Computed values

With transition-state theory on HSE06-D3(BJ)//r2SCAN+rVV10, we obtain for the reaction O-H* + TaCl5 → O-TaCl4* + HCl at a full inhibitor layer of (dimethylamino)trimethylsilane (bound by SiMe3(NMe2) + H* → SiC3H9* + C2H7N; 2.8 per nm²) on amorphous SiO2 with 4.1 OH per nm² (1.45 nm² cell, gas at 10 Pa) (remark: not checked against measurements; one patch of a glass that a learned potential made; the slab has a lower form; with estimated vibrations) a log10 of the forward rate constant from the adsorbed state (s⁻¹) at 400 °C of -2.3.